Formula & System & Theory & Remark & Adsorption energy for molecular (undissociated) adsorption, negative if favorable [eV] \\
\hline
pristine TiN(100) & RuO4 adsorbed on a full inhibitor layer of octylphosphonic acid (bound by OctPO3H2 → PC8H18O3* + ½ H2; 5.0 per nm²), less one molecule per cell,, 1.78 nm² surface unit cell & rev-vdW-DF2//r²SCAN+rVV10 & not checked against measurements; its electronic state is in doubt & -4.02 \\
bare W(110) & HfCl4 adsorbed on a full inhibitor layer of CF3C2H4SH (bound by CF3C2H4SH → C3H4SF3* + ½ H2; 6.1 per nm²), 1.48 nm² cell & optB88-vdW//r²SCAN+rVV10 & not checked against measurements & -0.44 \\